Computed values

At the r²SCAN+rVV10 level, the etch step (*O)3SiF + CF2(g) → (*O)2SiF-CF2-*O (CF2 inserting into the Si-O back bond) on non-crystalline SiO2 bearing 4.1 fluorine atoms per nm² (at a site with one Si that starts bonded to F at 1.56, O at 1.61, O at 1.62 and O at 1.64 Å, whose 1.62 Å bond breaks, 1.45 nm² cell) (remark: one patch of a glass that a learned potential made; one site of one small amorphous model; the surface is metastable, as it has a lower form) shows a Si-C distance at the transition state (a bond that the reaction forms) of 1.96 Å, a O-C distance at the transition state (a bond that the reaction forms) of 2.00 Å and a scissile Si–O bond length in the transition structure of 1.81 Å.